Compound	Space group	Case	Theory	Result
Ti₃RuCoCu intermetallic	I4/mmm	I4/mmm ordered phase, 80% dissimilar pairs	r²SCAN	electronic density of states near the Fermi level (within about 0.4 eV) 0.752 states/eV per atom; spin polarisation of the electronic states near the Fermi level 19.63 %; highest spin moment of any atom 1.297 μB
NbZrPt2S8	C2/m	-	HSE06	electronic density of states near the Fermi level (within about 0.4 eV) 0.186 states/eV per atom